Relaxed structures from a DFT study of gaseous Co(CO)(NO)(PMe3); name: carbonyl(nitrosyl)(trimethylphosphine)cobalt

They can include metastable forms and fragments. An ion may have rearranged or come apart. Learned potentials proposed many of the starting structures.

The neutral form of Co(CO)(NO)(PMe3) (4 C, 1 Co, 9 H, 1 N, 2 O and 1 P atoms, singlet), relaxed in ωB97X-D3(BJ):
18
pbc="F F F"
Co -1.124 1.671 0.289
C -2.038 1.852 -1.259
O -2.533 2.007 -2.28
N -0.473 2.947 1.229
O 0.039 3.834 1.817
C 1.395 -0.466 1.284
P 0.019 -0.252 0.11
C -0.893 -1.823 0.28
C 0.842 -0.446 -1.503
H 2.073 0.396 1.199
H 0.998 -0.479 2.31
H 1.955 -1.395 1.096
H -1.691 -1.865 -0.476
H -0.228 -2.69 0.151
H -1.359 -1.874 1.275
H 1.433 -1.374 -1.548
H 0.083 -0.457 -2.299
H 1.503 0.415 -1.676

The cation of Co(CO)(NO)(PMe3) (4 C, 1 Co, 9 H, 1 N, 2 O and 1 P atoms, charge +1, doublet), relaxed in ωB97X-D3(BJ):
18
pbc="F F F"
Co -0.757 1.856 0.153
C -1.918 1.802 -1.393
O -2.577 1.725 -2.302
N -0.539 3.193 1.271
O -0.455 4.098 1.952
C 1.411 -0.61 1.35
P 0.179 -0.257 0.069
C -1.051 -1.581 0.229
C 1.026 -0.603 -1.498
H 2.244 0.103 1.272
H 0.954 -0.506 2.344
H 1.802 -1.632 1.239
H -1.795 -1.505 -0.577
H -0.562 -2.565 0.172
H -1.57 -1.498 1.196
H 1.443 -1.621 -1.49
H 0.32 -0.514 -2.337
H 1.845 0.115 -1.65

The anion of Co(CO)(NO)(PMe3) (4 C, 1 Co, 9 H, 1 N, 2 O and 1 P atoms, charge -1, doublet), relaxed in ωB97X-D3(BJ):
18
pbc="F F F"
Co -0.947 1.796 0.191
C -1.989 1.55 -1.189
O -2.643 1.28 -2.135
N -0.583 2.915 1.434
O -0.253 3.634 2.347
C 1.473 -0.421 1.172
P 0.073 -0.055 0.035
C -0.916 -1.59 0.264
C 0.868 -0.461 -1.574
H 2.242 0.356 1.044
H 1.109 -0.357 2.209
H 1.921 -1.415 0.998
H -1.741 -1.58 -0.464
H -0.318 -2.509 0.134
H -1.359 -1.579 1.271
H 1.334 -1.461 -1.581
H 0.1 -0.405 -2.361
H 1.629 0.302 -1.796

The neutral form of Co(NO)(PMe3) (3 C, 1 Co, 9 H, 1 N, 1 O and 1 P atoms, singlet), relaxed in ωB97X-D3(BJ):
16
pbc="F F F"
Co 0.544 1.414 -1.669
N 1.963 2.075 -2.414
O 2.981 2.49 -2.878
C -1.229 0.774 1.255
P -0.21 0.064 -0.083
C -1.187 -1.398 -0.571
C 1.184 -0.673 0.825
H -2.17 1.164 0.838
H -0.687 1.61 1.719
H -1.462 0.021 2.023
H -0.618 -1.987 -1.305
H -2.127 -1.076 -1.045
H -1.422 -2.031 0.298
H 1.792 0.131 1.264
H 1.817 -1.23 0.121
H 0.832 -1.347 1.621

The cation of Co(NO)(PMe3) (3 C, 1 Co, 9 H, 1 N, 1 O and 1 P atoms, charge +1, doublet), relaxed in ωB97X-D3(BJ):
16
pbc="F F F"
Co 0.652 1.373 -1.653
N 1.836 2.257 -2.549
O 2.66 2.817 -3.1
C -1.161 0.815 1.249
P -0.146 -0.037 0.015
C -1.174 -1.392 -0.608
C 1.194 -0.825 0.942
H -2.045 1.261 0.77
H -0.578 1.614 1.73
H -1.493 0.102 2.019
H -0.6 -2.007 -1.316
H -2.058 -0.99 -1.124
H -1.506 -2.026 0.228
H 1.825 -0.058 1.413
H 1.817 -1.425 0.263
H 0.777 -1.48 1.722

The neutral form of Co(CO)(PMe3) (4 C, 1 Co, 9 H, 1 O and 1 P atoms, doublet), relaxed in ωB97X-D3(BJ):
16
pbc="F F F"
Co -0.952 -1.896 -0.621
C -1.652 -3.394 -1.166
O -2.108 -4.386 -1.534
C -1.102 1.473 0.123
P -0.002 0.021 0.019
C 1.34 0.628 -1.057
C 0.791 0.018 1.662
H -1.565 1.651 -0.858
H -0.549 2.373 0.434
H -1.905 1.272 0.847
H 1.761 1.574 -0.68
H 2.137 -0.128 -1.109
H 0.951 0.783 -2.074
H 0.041 -0.225 2.43
H 1.243 0.996 1.892
H 1.57 -0.758 1.691

The cation of Co(CO)(PMe3) (4 C, 1 Co, 9 H, 1 O and 1 P atoms, charge +1, triplet), relaxed in ωB97X-D3(BJ):
16
pbc="F F F"
Co -1.521 0.048 1.581
C -2.846 0.117 2.961
O -3.624 0.163 3.773
C -0.601 -0.313 -1.734
P 0.077 -0.009 -0.081
C 1.014 1.536 -0.235
C 1.332 -1.296 0.155
H 0.207 -0.322 -2.481
H -1.32 0.477 -1.997
H -1.12 -1.282 -1.757
H 1.757 1.45 -1.042
H 0.332 2.368 -0.465
H 1.534 1.757 0.708
H 0.856 -2.287 0.174
H 1.858 -1.14 1.107
H 2.064 -1.267 -0.667
